AgCuIn₂Se₄ (space group No. 82)
functional: GGA-PBEsol
mean atomic volume: 26 Å3/atom

O₄TiZr (space group No. 51), (100) surface plane, t_film = 3.9 Å
functional: r²SCAN
electron affinity χ: 4.1 eV

NbW (space group No. 65), neutral v_Nb, 32 atoms/cell
functional: GGA-PBE
density of states within about 0.4 eV of the Fermi energy: 0.733 states/eV per atom

GeSSeSn (space group No. 26), two-dimensional structure, thickness of 2 layers
functional: LDA
calculated band gap Eg: 0.7 eV

Mg₂SSe (space group No. 166)
functional: GGA-PBEsol
mean atomic volume: 19 Å3/atom

HfO₄Ti (space group No. 12), (100) surface plane, t_film = 12.1 Å
functional: r²SCAN
electron affinity χ: 3.6 eV

Hf2ZrTiN4 (space group Cmmm), O substituting for N (next to 4 Hf, 1 Ti and 1 Zr), 12.5% O
functional: GGA-PBEsol
lattice constant a: 6.284 Å
unit-cell edge length b: 8.902 Å
cell length c: 3.142 Å
average distance from the impurity site to the 6 nearest atoms: 2.287 Å
atomic volume change ΔΩ/Ω0: 0.122 %

Ge₂IrNi (space group No. 11)
functional: PW91
mean atomic volume: 15 Å3/atom